First-principles data

We ran DFT (r2SCAN) on the In2Ga2PAs3(11-20) surface (R3m) (10.2 Å film) (remark: doubtful: it includes the strain energy of another functional's geometry) and found that its surface formation energy is 0.6 J/m². We ran DFT-PBEsol on the PbSnSeTe(11-20) surface (R3m) (6.6 Å film) and found that its surface formation energy is 0.5 J/m². We ran DFT-PBEsol on the chalcopyrite CuTlSe2(110) surface (4.1 Å film) and found that its surface formation energy is 0.3 J/m². We ran DFT (r2SCAN) on the Zr2InC MAX phase(10-10) surface (11.5 Å film) (remark: doubtful: it includes the strain energy of another functional's geometry) and found that its surface formation energy is 2.3 J/m². When the corundum-type In2O3(0001) surface (R-3c) (9.7 Å film) is calculated with DFT-PBE (remark: doubtful: it includes the strain energy of another functional's geometry), the surface formation energy is 1.1 J/m². When the (101) surface of rutile GeO2 (P42/mnm) (7.3 Å film) is calculated with DFT-PBEsol, the surface formation energy is 1.6 J/m². We ran PW91 on the Zr4TiC5(100) surface (C2/m) (9.5 Å film) (remark: doubtful: it includes the strain energy of another functional's geometry) and found that its surface formation energy is 3.7 J/m². We ran MACE-MPA-0 (machine-learned potential) on the CaF2-type CoSi2(111) surface (9.2 Å film) and found that its surface formation energy is 1.5 J/m². We ran DFT-PBE on the delta-NbNi3(100) surface (8.5 Å film) and found that its surface formation energy is 2.1 J/m². We ran DFT-PBE on the (100) surface of TiWO5 (Pmn21) (5.7 Å film) and found that its surface formation energy is 0.6 J/m². When the (110) surface of rutile SnO2 (P42/mnm) (13.5 Å film) is calculated with DFT (r2SCAN) (remark: doubtful: it includes the strain energy of another functional's geometry), the surface formation energy is 1.4 J/m². We ran DFT-PBEsol on the thortveitite-type Cd2V2O7(110) surface (5.4 Å film) and found that its surface formation energy is 0.5 J/m².